{"formula": "TaN (tantalum mononitride)", "sg": "P-6m2", "case": "point defect Os_{Ta}", "xc": "r²SCAN", "q_Bader(Os) [e]": 0.35, "local magnetic moment on Os [μ_B]": 0, "trace of the relaxation volume tensor [Å3]": -0.1, "nearest Os–N separation [Å]": 2.16, "nearest Os–Ta separation [Å]": 2.69}
{"formula": "Nb₄N₃", "sg": "I4/mmm", "case": "Os diffusion via vacancies, on Nb's site, paired with a vacancy of Nb", "xc": "r²SCAN", "q_Bader(Os) at the transition state [e]": 0.25, "Os magnetic moment at the saddle point [μ_B]": 0, "defect relaxation volume in the saddle-point configuration [Å3]": -5.7, "minimum Os-N distance at the transition state [Å]": 2.09}
{"formula": "TiB₂ (titanium diboride)", "sg": "P6/mmm", "case": "Os diffusion via vacancies, on Ti's site, paired with a vacancy of Ti", "xc": "r²SCAN", "Bader charge of Os in the lowest-energy configuration [e]": 0.23, "magnetic moment of Os in the lowest-energy state [μ_B]": 0, "ground-state relaxation volume [Å3]": -3.2, "shortest Os-B distance in the lowest-energy state [Å]": 2.35, "shortest Os-Ti distance in the lowest-energy state [Å]": 3.01}
{"formula": "Ta", "sg": "Im-3m", "case": "Os migration by the vacancy mechanism, on Ta's site, paired with a vacancy of Ta", "xc": "r²SCAN", "q_Bader(Os) at the transition state [e]": -1.59, "Os magnetic moment at the saddle point [μ_B]": 0, "defect relaxation volume in the saddle-point configuration [Å3]": -11.2, "minimum Os-Ta distance at the transition state [Å]": 2.72}